Computed values

- Gd2Cu2Sn (Cmmm): r2SCAN rigidity modulus 35 GPa, elastic modulus 90 GPa
- Hf2Ag2Au intermetallic (Cmcm, orthorhombic): r2SCAN rigidity modulus 45 GPa, elastic modulus 121 GPa
- Zr2B3 (zirconium boride) (Cmcm, orthorhombic): r2SCAN rigidity modulus 186 GPa, elastic modulus 431 GPa
- MnPd19 intermetallic (P4/mmm, tetragonal): r2SCAN rigidity modulus 57 GPa, elastic modulus 156 GPa
- V2PtC (vanadium platinum carbide) (P6_3/mmc, hexagonal): r2SCAN rigidity modulus 128 GPa, elastic modulus 330 GPa
- Cs2P2S6 (Immm, orthorhombic): r2SCAN+rVV10 rigidity modulus 7 GPa, elastic modulus 17 GPa
- Y4Zr3O12 (P-1): r2SCAN rigidity modulus 81 GPa, elastic modulus 210 GPa
- Cr3N2 (chromium nitride) (R-3c, rhombohedral): r2SCAN rigidity modulus 116 GPa, elastic modulus 288 GPa
- Cs3Au3P2 (cesium gold phosphide) (R-3m, rhombohedral): r2SCAN+rVV10 rigidity modulus 8 GPa, elastic modulus 22 GPa
- TiNb3C4 (titanium niobium carbide) (R-3m, rhombohedral): r2SCAN rigidity modulus 210 GPa, elastic modulus 510 GPa
- Ag8Al intermetallic (P-31m, trigonal): r2SCAN rigidity modulus 28 GPa, elastic modulus 78 GPa
- Pr2MgGe3 (praseodymium magnesium germanide) (Pnma, orthorhombic): r2SCAN rigidity modulus 43 GPa, elastic modulus 107 GPa
- Y2HfS5 (yttrium hafnium sulfide) (Pnma, orthorhombic): r2SCAN+rVV10 rigidity modulus 52 GPa, elastic modulus 131 GPa
- Fe2AsP (Pmc2_1, orthorhombic): r2SCAN rigidity modulus 110 GPa, elastic modulus 252 GPa
- HfMoTc intermetallic (Cmcm, orthorhombic): r2SCAN+rVV10 rigidity modulus 51 GPa, elastic modulus 143 GPa
- InGaN2 (indium gallium nitride) (Pna2_1, orthorhombic): r2SCAN rigidity modulus 80 GPa, elastic modulus 208 GPa